Calculated properties

RPBE run on one adsorbed Si atom on an Ru(0001) substrate (remark: the same calculation in r2SCAN+rVV10 missed its lab check on barriers) finished: hopping diffusion barrier E_hop along the lowest-barrier direction = 0.327 eV
GGA-PBEsol run on one adsorbed Mo atom on an W(110) substrate (remark: the same calculation in r2SCAN+rVV10 missed its lab check on barriers) finished: hopping diffusion barrier E_hop along the lowest-barrier direction = 0.813 eV
RPBE run on single Mo adatom on Mo(110) with a 3:1 Mo:Ta mixed surface layer (remark: not checked against measurements; the added element's arrangement is assumed) finished: hopping diffusion barrier E_hop along the lowest-barrier direction = 1.065 eV
RPBE run on one adsorbed B atom on the bare (100) surface of TiN (remark: the same calculation in r2SCAN+rVV10 missed its lab check on barriers) finished: hopping diffusion barrier E_hop along the lowest-barrier direction = 1.076 eV
RPBE run on one adsorbed Fe atom on an Co(0001) substrate (remark: the same calculation in r2SCAN+rVV10 missed its lab check on barriers) finished: hopping diffusion barrier E_hop along the lowest-barrier direction = 0.132 eV
rev-vdW-DF2 run on a single F adatom on bare Si(100), with buckled dimers (p(2×2)) (remark: the same calculation in r2SCAN+rVV10 missed its lab check on barriers) finished: hopping diffusion barrier E_hop along the lowest-barrier direction = 1.611 eV
r²SCAN+rVV10 run on a single Co adatom on Ir(111) (remark: this method missed its lab check on barriers) finished: hopping diffusion barrier E_hop along the lowest-barrier direction = 0.214 eV
r²SCAN+rVV10 run on adsorbed Ru monomer on the clean (001) surface of beta-Mo2N (remark: this method missed its lab check on barriers; the slab's magnetism may be an artefact) finished: hopping diffusion barrier E_hop along the lowest-barrier direction = 0.848 eV
r²SCAN+rVV10 run on lone Sn atom on otherwise adsorbate-free θ-TaN(0001) with Ta as the outermost layer (remark: this method missed its lab check on barriers; the program warned about an electronic state; the slab's magnetism may be an artefact) finished: hopping diffusion barrier E_hop along the lowest-barrier direction = 0.187 eV
GGA-PBEsol run on one adsorbed Ru atom on the bare (100) surface of MgO (remark: the same calculation in r2SCAN+rVV10 missed its lab check on barriers) finished: hopping diffusion barrier E_hop along the lowest-barrier direction = 0.568 eV
r²SCAN+rVV10 run on single Cu adatom on Ta(110) with Ir in a quarter of its top layer (remark: not checked against measurements; the added element's arrangement is assumed) finished: hopping diffusion barrier E_hop along the lowest-barrier direction = 0.525 eV
r²SCAN+rVV10 run on one adsorbed P atom on the bare (110) surface of InP (remark: this method missed its lab check on barriers) finished: hopping diffusion barrier E_hop along the lowest-barrier direction = 0.639 eV, adatom migration barrier for hopping in the second most favorable direction = 0.934 eV
GGA-PBEsol run on a single W adatom on Ag(111) (remark: the same calculation in r2SCAN+rVV10 missed its lab check on barriers) finished: hopping diffusion barrier E_hop along the lowest-barrier direction = 0.033 eV
RPBE run on single Co adatom on Cu(111) with Al in a quarter of its top layer (remark: not checked against measurements; the added element's arrangement is assumed) finished: hopping diffusion barrier E_hop along the lowest-barrier direction = 0.073 eV
r²SCAN+rVV10 run on Al adatom on Al(100) (remark: this method missed its lab check on barriers) finished: hopping diffusion barrier E_hop along the lowest-barrier direction = 0.636 eV, adatom–surface atom exchange barrier, Eex = 0.244 eV
r²SCAN+rVV10 run on one adsorbed Ir atom on the bare (100) surface of TiC (remark: this method missed its lab check on barriers) finished: hopping diffusion barrier E_hop along the lowest-barrier direction = 0.364 eV
RPBE run on one adsorbed Rh atom on the bare (110) surface of RuAl (remark: the same calculation in r2SCAN+rVV10 missed its lab check on barriers) finished: hopping diffusion barrier E_hop along the lowest-barrier direction = 0.455 eV
GGA-PBEsol run on Zr adatom on Zr(0001) (remark: the same calculation in r2SCAN+rVV10 missed its lab check on barriers) finished: hopping diffusion barrier E_hop along the lowest-barrier direction = 0.066 eV
r²SCAN+rVV10 run on isolated aluminum atom adsorbed on the graphene basal plane (remark: this method missed its lab check on barriers) finished: hopping diffusion barrier E_hop along the lowest-barrier direction = 0.102 eV